{"formula": "RbPbP", "sg": "No. 186", "case": "in the RbPbAs lattice", "xc": "HSE06", "computed minimum direct band gap [eV]": 1.095, "harmonic average of the effective mass of holes over crystal directions [m0]": 0.506}
{"formula": "AsCl3 (arsenous chloride)", "sg": "No. 14", "case": "at 8 gigapascals", "xc": "GW (G0W0@r2SCAN)", "computed minimum direct band gap [eV]": 4.349}